DFT results

1. monoclinic HfO2 in P21/c, interstitial Co, charge +1, spin 1, about Ci symmetry, nucleus: O with 1 Co at 2.04 Å and 3 Hf at 2.11 to 2.15 Å, 2.04 Å from the atom with the most spin, mean of 2 alike: HSE06 hybrid DFT ¹⁷O HFC principal value A_ii (lowest in magnitude) -13.3 MHz, oxygen-17 hyperfine interaction tensor eigenvalue with the middle absolute value -13.3 MHz, ¹⁷O principal hyperfine coupling constant (largest in magnitude) -23.5 MHz, core-polarization contribution to the ¹⁷O isotropic hyperfine coupling constant 1.66 MHz
2. formation of [VO(O2)2(H2O)]⁻ and H2O from [VO(O2)(OH)2]⁻ and H2O2 in aqueous media, ligand, in any protonation state: peroxide: ωB97M-V/SMD//B3LYP-D4 with 12 explicit outer waters (remark: not checked against measurements, and ωB97M-V/SMD's mean absolute error on binding constants is 1.8 log units) log K value for the reaction at 25 °C 9.9, standard Gibbs energy of reaction (Δ_rG°) at 25 °C -56.7 kJ/mol
3. low-density non-crystalline InGaZnO4 (mass density 5.24 g/cm³), O atom (bonded to 1 In, 1 Ga and 1 Zn; 3.97 Å from the defect) at an O vacancy holding one H (charge -1; as H on metal; the missing O was bonded to 2 Ga and 1 Zn; nearest metals Ga at 2.0 Å, Ga at 2.2 Å, In at 2.6 Å, Zn at 2.6 Å and Ga at 3.3 Å): LAK on r2SCAN geometries (remark: such values missed their lab check; a learned potential made the glass; it may ionize in a larger cell; metals trap two of the electrons, and in HSE06 such forms are almost never as stable as charge +1) NQCC C_Q for ¹⁷O 4.41 MHz
4. Zn-decorated Σ7 (21-30)[0001] STGB of HCP Ru, taking the place of ruthenium atoms, 1.64 solute atoms per square nanometre: r2SCAN + Landauer transport (remark: this method missed its lab check on pure metals' clean boundaries; may not be converged) solute-induced increase in specific grain boundary resistance 0.137 fΩ m², area-specific resistance 0.712 fΩ m², average probability of electron reflection 51.1 %, Landauer conductance divided by cross-sectional area 0.7172 ×10¹⁵ S/m²